First-principles data

With r²SCAN, we obtain for Fe6La12Ge [Im-3] a volume of 28.2 Å3/atom.
With r²SCAN, we obtain for RhSrSi3 [I4mm] a volume-normalised absorption cross-section of a small spherical particle in water over 400–700 nm of 19 μm²/μm³ and a volume-normalised absorption cross-section of a small spherical particle in water over 700–1350 nm of 4.7 μm²/μm³.